Crystal & System & Functional & Remark & Result \\
\hline
amorphous Si$_{3}$N$_{4}$ with 4.3 NH$_{2}$ and 4.3 NH per 100 Å² of surface & reaction [C5H7O2]* + Ru(C6H6)(chd) → [C5H7O2]Ru(C6H6)* + chd (Ru(C6H6)(chd) = (benzene)(1,3-cyclohexadiene)ruthenium) at a full inhibitor layer of acetylacetone (enol) (bound by Hacac + NH2* → C5H7O2* + NH3; 3.4 per nm²), less one molecule per cell,, 1.16 nm² cell & HSE06-D3(BJ)//r²SCAN+rVV10 & not checked against measurements; its edge-sharing tetrahedra may be unusually reactive; one patch of a glass that a learned potential made; the slab has a lower form & reaction energy (from the separated reactants to the separated products) 1.64 eV \\
gas-phase reaction GaMe2(NHtBu) → GaMe2 + NHtBu & - & a collision-limit estimate on ωB97M(2)//PBE0-D3(BJ) & not checked against measurements & log10 of an upper bound on the high-pressure rate constant in s⁻¹ (200 °C) -21.0; log10 of an upper bound on the high-pressure rate constant in s⁻¹ (300 °C) -13.8; log10 of an upper bound on the high-pressure rate constant in s⁻¹ (400 °C) -8.8 \\
AlN(10$\bar{1}$0) passivated with one NH$_{2}$ group per top-layer Al and one H atom per top-layer N & reaction N-AlMe2* + NH2 → N-AlMe(CH2)* + NH3 (hydrogen abstraction by a radical; following N-H* + AlMe3 → N-AlMe2* + CH4; the grafted Al is bonded to one N and one NH2 of the surface), 0.93 nm² cell & RPBE//r²SCAN+rVV10 & not checked against measurements; no other adsorption site was searched & adsorption energy before reaction (negative if bound) 0.01 eV \\
amorphous In-Zn mixed oxide with a molar In-to-Zn ratio of 1:3 & Zn atom (bonded to 4 O; 3.73 Å from the defect) at interstitial H (charge -1; as a hydroxyl; nearest metals Zn at 2.2 Å, Zn at 2.3 Å, In at 2.5 Å, In at 2.6 Å and In at 2.6 Å) & DFT-r2SCAN & such values missed their lab check; a learned potential made the glass; it may ionize in a larger cell; metals trap two of the electrons, and in HSE06 such forms are almost never as stable as charge +1; includes a lasting rearrangement of the glass & quadrupole coupling C_Q of ⁶⁷Zn 20.4 MHz; field-gradient asymmetry η 0.78 \\